Calculated properties

pyrochlore lutetium dititanate (Fd-3m), Lu–Ti antisite pair, charge: 0 by r2SCAN → formation energy of a close antisite pair 1.32 eV
Sb4SiTe7 (P-3m1), (0001) surface, ending in Te over Sb, Te and Sb and, on the other side, ending in Te over Sb, Te and Si by r2SCAN+rVV10 → mean E_surf 0.17 J m-2, cleavage energy 20.6 meV/Å², mean tensile surface stress averaged over in-plane directions 0.3 N/m